Computed values

Q: What does HSE06 ΔSCF on r2SCAN+rVV10 geometries give for a C atom (in C7H6O; bonded to 3 C) of reacted benzaldehyde (inserted into a surface Si-O bond) on am-SiO$_2$ with a surface OH concentration of 4.1 per nm² (coverage 0.69 per nm²) (remark: not checked against measurements; one small patch, and a learned potential made the glass; the surface is metastable, as it has a lower form; other products may be lower)?
A: The core-level C 1s binding-energy shift (relative to C bonded to 3 C in gaseous benzaldehyde) is -0.51 eV.

Task: estimate the PBEsol ΔSCF on r2SCAN+rVV10 geometries result for a C atom (in C8H21HfN2O; bonded to 2 H, N and C; one of 4 alike) of the adsorbed product of the step O-Hf(NEt2)3* + H2O → O-Hf(NEt2)2(OH)* + HNEt2 (earlier: Hf(NEt2)4 binds at O-H and loses NEt2 as HNEt2) on hydroxylated (-111) surface of monoclinic HfO$_2$ with 2.3 terminal and 2.3 bridging OH groups per nm² (coverage 0.76 per nm²) (remark: not checked against measurements; the product may have lower forms).
Answer: core-level C 1s binding-energy shift (relative to C bonded to 2 H, N and C in gaseous Hf(NEt2)4) 0.10 eV

Q: What does r2SCAN ΔSCF on r2SCAN+rVV10 geometries give for a C atom (in C2F3O2; bonded to 2 O and C) of reacted CF3COOH (split into C2F3O2 (on Al) and H (on O)) on am-Al$_2$O$_3$ with a surface OH concentration of 7.2 per nm² (coverage 0.90 per nm²) (remark: not checked against measurements; one small patch, and a learned potential made the glass; the surface is metastable, as it has a lower form; other products may be lower; less sure, as electrons probably drifted into a level that the hole pulls down)?
A: The C 1s binding energy shift relative to C bonded to 2 O and C in gas-phase CF$_3$COOH is -1.79 eV and the relaxation contribution to the C 1s chemical shift, referenced to carbon bonded to 2 O and one C in the free CF$_3$COOH molecule is -1.40 eV.

Q: What does PBEsol ΔSCF on r2SCAN+rVV10 geometries give for a C atom (in C2H3; bonded to H and C, and to 3 Ru of the surface) of reacted C2H2 (turned into C2H3 (with H from the slab, on Ru)) on Ru(0001), with a full layer of H in fcc hollows (coverage 0.99 per nm²) (remark: not checked against measurements; other products may be lower)?
A: The C 1s core-level shift relative to C bonded to H and C in gas-phase C$_2$H$_2$ (adsorbate-free surface's work function added) is -2.31 eV.

Q: What does RPBE ΔSCF on r2SCAN+rVV10 geometries give for a C atom (in C4H9S; bonded to 3 H and C) of reacted BuSH (split into C4H9S (on Mo) and H (on Mo)) on Mo(110)-(2×1) with 0.5 ML of O in threefold hollow sites (coverage 0.89 per nm²) (remark: not checked against measurements; other products may be lower; the hole is probably overscreened in this small cell)?
A: The core-level C 1s binding-energy shift (relative to C bonded to 3 H and C in gaseous BuSH, after adding the adsorbate-free surface's work function) is -0.88 eV.

Task: estimate the PBEsol ΔSCF on r2SCAN+rVV10 geometries result for a C atom (bonded to 2 H, C and S) of intact adsorbed EtSH on clean Ir(111) (coverage 0.98 per nm²) (remark: not checked against measurements).
Answer: core-level C 1s binding-energy shift (relative to C bonded to 2 H, C and S in gaseous EtSH, after adding the adsorbate-free surface's work function) -1.07 eV

Task: estimate the HSE06 ΔSCF on r2SCAN+rVV10 geometries result for a C atom (in a molecule with no bond to the surface; bonded to 3 H and Si; one of 3 alike) of intact adsorbed SiMe3(NMe2) on Si(100)-2×1 surface saturated with H–Si–Si–OH dimers, all oriented the same way within a row (coverage 0.85 per nm²) (remark: not checked against measurements).
Answer: XPS chemical shift of C 1s with respect to C bonded to 3 H and one Si in gaseous (dimethylamino)trimethylsilane -0.54 eV

Q: What does PBEsol ΔSCF on r2SCAN+rVV10 geometries give for a C atom (bonded to 3 H and C; one of 2 alike) of intact adsorbed HNEt2 on pristine CoSi$_2$(111) terminated by a complete Si–Co–Si triple layer (coverage 0.91 per nm²) (remark: not checked against measurements; the hole is probably overscreened in this small cell)?
A: The core-level C 1s binding-energy shift (relative to C bonded to 3 H and C in gaseous HNEt2, after adding the adsorbate-free surface's work function) is -0.06 eV.